Simulation summary

K2Ag2GeSe4 (space group Fddd)
functional: r²SCAN+rVV10
formation energy per atom: -0.73 eV per atom

RuBr2Cl2 (space group Cmmm)
functional: r²SCAN+rVV10
formation energy per atom: -0.59 eV per atom

FeSn3 (space group I4_1/acd)
functional: r²SCAN
formation energy per atom: 0.16 eV per atom

GdTa3O9 (space group Pnma)
functional: r²SCAN
formation energy per atom: -3.28 eV per atom